Simulation summary

With HSE06 hybrid DFT, we obtain for Al_Ga + H near the interface of amorphous Al<sub>2</sub>O<sub>3</sub> on amorphous InGa<sub>3</sub>Zn<sub>2</sub>O<sub>8</sub> (0.3 Å into the amorphous InGa3Zn2O8 from interface 1) (remark: one site in one model; not checked against measurements) a ΔE<sub>pass</sub> relative to H<sub>2</sub> molecules, E<sub>F</sub> at mid-gap of a-InGa<sub>3</sub>Zn<sub>2</sub>O<sub>8</sub> (negative = exothermic) of -1.90 eV.
With HSE06 hybrid DFT, we obtain for V_O–H complex near the a-SiO<sub>2</sub>/a-InGaZnO<sub>4</sub> interface (2.2 Å into the amorphous InGaZnO4 from interface 1) (remark: one site in one model; a lower structure may be missing; the passivant doesn't stay bonded at the defect; includes a wider rearrangement of the stack; its depth differs with its charge; not checked against measurements) a ΔE<sub>pass</sub> relative to H<sub>2</sub> molecules, E<sub>F</sub> at mid-gap of a-InGaZnO<sub>4</sub> (negative = exothermic) of -2.15 eV.
With HISS, we obtain for V_O–H complex near the a-Al<sub>2</sub>O<sub>3</sub>/a-InGaZnO<sub>4</sub> interface (2.0 Å into the amorphous Al2O3 from interface 1) (remark: one site in one model; a lower structure may be missing; the passivant doesn't stay bonded at the defect; includes a wider rearrangement of the stack; its depth differs with its charge; not checked against measurements) a ΔE<sub>pass</sub> relative to H<sub>2</sub> molecules, E<sub>F</sub> at mid-gap of a-InGaZnO<sub>4</sub> (negative = exothermic) of -3.24 eV.
Calculations on V_O–H complex near the a-HfO<sub>2</sub>/a-In<sub>2</sub>O<sub>3</sub> interface (2.4 Å into the amorphous In2O3 from interface 1) with HISS (remark: one site in one model; a lower structure may be missing; the passivant doesn't stay bonded at the defect; includes a wider rearrangement of the stack; not checked against measurements) yield a ΔE<sub>pass</sub> relative to H<sub>2</sub> molecules, E<sub>F</sub> at mid-gap of a-In<sub>2</sub>O<sub>3</sub> (negative = exothermic) of -1.90 eV.
With r2SCAN meta-GGA, we obtain for a silicon dangling bond (three oxygen neighbors) with added hydrogen near the interface between SiO<sub>2</sub> and the polar faces of 4H-SiC (4.6 Å into the amorphous SiO2 from interface 1, the Si face, (0001), of 4H-SiC against SiO2) (remark: one site in one model; a lower structure may be missing; the same calculation in HSE06 missed its lab check) a reaction energy ΔE for passivation with H<sub>2</sub> molecules as the atom reservoir (ΔE < 0 if exothermic, E<sub>F</sub> at midgap in 4H-SiC) of -1.73 eV.
Calculations on a Si dangling bond (backed by two Si and one Ge) with added H near the interface of HfO2/SiO2 on Si0.75Ge0.25(001) strained to Si (0.5 Å into the Si0.75Ge0.25 from interface 1, the upper (001) face of Si0.75Ge0.25 against SiO2) with r2SCAN meta-GGA (remark: one site in one model; a lower structure may be missing; the same calculation in HSE06 missed its lab check) yield a defect passivation energy with a reservoir of H<sub>2</sub> molecules and a mid-gap Fermi level in Si<sub>0.75</sub>Ge<sub>0.25</sub> (negative for an exothermic reaction) of -1.14 eV.
Calculations on V_O–H complex near the a-HfO<sub>2</sub>/a-In<sub>3</sub>GaZn<sub>2</sub>O<sub>8</sub> interface (6.4 Å into the amorphous In3GaZn2O8 from interface 1) with HSE06 hybrid DFT (remark: one site in one model; a lower structure may be missing; the passivant doesn't stay bonded at the defect; a nearby site is lower; a lower state of another sort isn't counted; not checked against measurements) yield a ΔE<sub>pass</sub> relative to H<sub>2</sub> molecules, E<sub>F</sub> at mid-gap of a-In<sub>3</sub>GaZn<sub>2</sub>O<sub>8</sub> (negative = exothermic) of -1.39 eV.
Calculations on In-site W complexed with added H near the boundary between amorphous Al<sub>2</sub>O<sub>3</sub> and the (001) face of bixbyite In<sub>2</sub>O<sub>3</sub> (6.6 Å into the bixbyite In2O3 from interface 1) with HSE06 hybrid DFT (remark: one site in one model; the passivant doesn't stay bonded at the defect; an unsure charge correction; not checked against measurements) yield a reaction energy ΔE for passivation with a reservoir of H<sub>2</sub> molecules and the Fermi level in the middle of the bixbyite In<sub>2</sub>O<sub>3</sub> band gap (exothermic if ΔE < 0) of -1.22 eV.